DFT results

Calculations on antifluorite Li$_{2}$Te (No. 225) (at 2 GPa) with PW91 yield a hole mass (harmonic mean over directions) of 0.450 m_e. Calculations on Pb$_{2}$GaVO$_{6}$ (No. 123) with WC (remark: doubtful) yield a density of states within about 0.2 eV of the Fermi level of 0.049 states/eV per atom. With PBE, we obtain for InCrO3 (Pna21) a longest distance from In to its first shell of neighbours of 2.458 Å. Calculations on ordered Hf$_{0.5}$Zr$_{0.5}$ (No. 187) with PBEsol (remark: without LO-TO splitting) yield a highest zone-center phonon of 135 cm-1.